At the r2SCAN meta-GGA level, O at a vacancy of Pt near Pt on Al's site in PtAl (space group P213) shows a distance of the O defect from the nearest ideal Pt lattice position of 1.14 angstrom.